Computed values

HSE06@PBE gives the (001) surface of rock-salt CaSe in Fm-3m (11.8 Å film) a calculated bandgap of 3.4 eV. When bulk CaSe (NaCl type, Fm-3m) is measured, the band gap is 3.85 eV (single crystal, 2 K, indirect, X conduction band to Gamma valence band).
HSE06@PBE predicts that an atomically thin sheet of InGaSe<sub>2</sub> in Cm (4-layer-thick film) has a calculated bandgap of 1.7 eV.
HSEsol gives a (110) thin film of SnO<sub>2</sub> (thickness of about 7 Å, with substitution of the outermost Sn by Hf) a calculated bandgap of 3.1 eV.
PBE+D3 gives rhombohedral SbI3 in R-3 a calculated bandgap of 2.0 eV. When it is measured, the band gap is 2.3 eV.